Computed values

crystal & symmetry & case & method & remark & work function [eV] \\
\hline
UTi2O6 & C2/m & (010) surface, 5.6 Å film & PBEsol+U+SOC & doubtful & 3.5 \\
La-Ir compound LaIr & P6$_3$/mmc, hexagonal & (10$\bar{1}$0) face, t$_{film}$ = 3.8 Å & r2SCAN+SOC & - & 2.1 \\
Hf-Ta-Nb compound HfTa$_2$Nb$_2$ & R$\bar{3}$m, rhombohedral & (10$\bar{1}$0) face, t$_{film}$ = 10.9 Å & BEEF-vdW & - & 3.9 \\
Cr-Pd compound CrPd$_8$ & I4/mmm, tetragonal & (100) face, t$_{film}$ = 8.2 Å & r2SCAN+rVV10 & not the ground state & 4.8 \\